With PBEsol, we obtain for CsKMgSe2 (P-4m2, tetragonal) a softest optical mode frequency at q = 0 (negative if unstable) of 53.81 1/cm, an average high-frequency dielectric constant of 4.572 and a direction-averaged n(0) of 2.138.
Calculations on zinc-blende InP (under uniaxial strain of -1% in the [110] direction) with PET-OMat-S (machine-learned potential) yield a softest optical mode frequency at q = 0 (negative if unstable) of 284.6 1/cm.
Calculations on CoNi3Ge2Si2 (Pm, monoclinic) with SevenNet-0 (machine-learned potential) yield a softest optical mode frequency at q = 0 (negative if unstable) of 99.06 1/cm.
With PBEsol, we obtain for PtCo2Si6 (P-3m1) a softest optical mode frequency at q = 0 (negative if unstable) of 72.82 1/cm.
Calculations on rock-salt TiN (Fm-3m, cubic) (under uniaxial strain of +1.5% in the [111] direction) with r2SCAN yield a softest optical mode frequency at q = 0 (negative if unstable) of 508.4 1/cm.
With PBE+D3(BJ), we obtain for t-Se (at 2 gigapascals) a softest optical mode frequency at q = 0 (negative if unstable) of 137.7 1/cm.
Calculations on InGa5P2As4 (Pm) with PET-OMAD-S (machine-learned potential) yield a softest optical mode frequency at q = 0 (negative if unstable) of 48.77 1/cm.
Calculations on AlInN2 (Cm) (-0.75% biaxial strain in the (001) plane) with r2SCAN yield a softest optical mode frequency at q = 0 (negative if unstable) of 95.28 1/cm, an average high-frequency dielectric constant of 5.540 and a direction-averaged n(0) of 2.354.
With PBE, we obtain for Pb2SrZr3O9 (P4/mmm) a softest optical mode frequency at q = 0 (negative if unstable) of -115.1 1/cm.
With MACE-MPA-0 (machine-learned potential), we obtain for Ta4Co7Cu (C2/m, monoclinic) a softest optical mode frequency at q = 0 (negative if unstable) of 49.42 1/cm.
With PBEsol+D3(BJ), we obtain for Ag2AlGaSe4 (I-4) a softest optical mode frequency at q = 0 (negative if unstable) of 13.44 1/cm.
Calculations on Cd4InGaO6 (P2/m, monoclinic) with MACE-MPA-0 (machine-learned potential) yield a softest optical mode frequency at q = 0 (negative if unstable) of -194.2 1/cm.
With PBEsol, we obtain for SnO2 (P3221, trigonal) a softest optical mode frequency at q = 0 (negative if unstable) of 96.24 1/cm, an average high-frequency dielectric constant of 3.966 and a direction-averaged n(0) of 1.992. Experimentally, SnO2 (P42/mnm) has a refractive index of 1.997 (at 589 nm). Experimentally, SnO2 (rutile, P42/mnm) has an electronic permittivity of 4.
Calculations on NiB (P63/mmc) with PBE yield a softest optical mode frequency at q = 0 (negative if unstable) of 242.2 1/cm.
With SevenNet-0 (machine-learned potential), we obtain for TaWMo2P4 (Cm, monoclinic) a softest optical mode frequency at q = 0 (negative if unstable) of 38.63 1/cm.
With PET-OMat-S (machine-learned potential), we obtain for PbGeSTe (R3m, rhombohedral) a softest optical mode frequency at q = 0 (negative if unstable) of 44.89 1/cm.
With PBEsol, we obtain for SrSnO3 (R-3m, rhombohedral) (in the SrTiO3 lattice) a softest optical mode frequency at q = 0 (negative if unstable) of 131.6 1/cm, an average high-frequency dielectric constant of 3.958, a direction-averaged n(0) of 1.989 and a linear birefringence (e-ray index minus o-ray index) of 0.000.
With PBE+D3(BJ), we obtain for ZrS3 (P21/m, monoclinic) a softest optical mode frequency at q = 0 (negative if unstable) of 78.95 1/cm.
Calculations on cubic CaTiO3 with PET-OMAD-S (machine-learned potential) yield a softest optical mode frequency at q = 0 (negative if unstable) of -131.4 1/cm.
Calculations on Sr2TiSnO6 (P4/mmm, tetragonal) (in the Ba2TiSnO6 lattice) with rigid-ion Morse (force field) yield a softest optical mode frequency at q = 0 (negative if unstable) of 66.56 1/cm.
Calculations on ordered Ge0.75Si0.25 (P-4m2, tetragonal) (under uniaxial strain of +1% in the [001] direction) with r2SCAN yield a softest optical mode frequency at q = 0 (negative if unstable) of 95.78 1/cm.
Calculations on cubic perovskite SrTiO3 (under uniaxial strain of -0.5% in the [001] direction) with PET-OMat-S (machine-learned potential) yield a softest optical mode frequency at q = 0 (negative if unstable) of -135.4 1/cm.
With PBE, we obtain for PdTe2 (P-3m1, trigonal) (+2% equibiaxial strain in (0001), other strain components zero) a softest optical mode frequency at q = 0 (negative if unstable) of 71.10 1/cm.
With r2SCAN, we obtain for Mg3SeTe2 (Imm2, orthorhombic) (biaxial ε∥ = +1.5%, (010) plane) a softest optical mode frequency at q = 0 (negative if unstable) of 56.66 1/cm.
With Stillinger-Weber (force field), we obtain for ordered Hg0.5Zn0.5Te (R3m, rhombohedral) (+2.4% equibiaxial strain in (0001), other strain components zero) a softest optical mode frequency at q = 0 (negative if unstable) of 45.22 1/cm.
With PET-OMAD-S (machine-learned potential), we obtain for CaF2-type NiSi2 (+2% [111] uniaxial strain, lateral dimensions fixed) a softest optical mode frequency at q = 0 (negative if unstable) of 291.0 1/cm.
With PBE, we obtain for CsLuS2O8 (C2/m) a softest optical mode frequency at q = 0 (negative if unstable) of -53.31 1/cm, an average high-frequency dielectric constant of 2.360 and a direction-averaged n(0) of 1.536.
Calculations on a sheet of PbI2 (-1% biaxial strain in its plane) with TPSS yield a softest optical mode frequency at q = 0 (negative if unstable) of 59.68 1/cm.
With PBEsol, we obtain for delta′-NbN (P63/mmc) a softest optical mode frequency at q = 0 (negative if unstable) of 176.0 1/cm.
Calculations on TaNb2C3 (Immm) with PET-MAD-S 1.6 (machine-learned potential) yield a softest optical mode frequency at q = 0 (negative if unstable) of 60.81 1/cm.
Calculations on LuAgAs4O12 (P-1, triclinic) with PET-MAD-S 1.6 (machine-learned potential) yield a softest optical mode frequency at q = 0 (negative if unstable) of -141.4 1/cm.
With PET-OMat-S (machine-learned potential), we obtain for Li2NiAs2 (Cmcm) a softest optical mode frequency at q = 0 (negative if unstable) of 107.3 1/cm.